Crystal  Symmetry  Functional  Effective LO phonon energy ħω_LO [meV]
Ag2BaS2Se2Sn  C2, monoclinic  r²SCAN+rVV10 and r²SCAN  19
GaO6SbTi  P42nm, tetragonal  DFT-r2SCAN  84
potassium gold antimonide K2AuSb  Cmcm, orthorhombic  r²SCAN+rVV10 and r²SCAN  13
O3Te  C2/m, monoclinic  r²SCAN+rVV10 and r²SCAN  75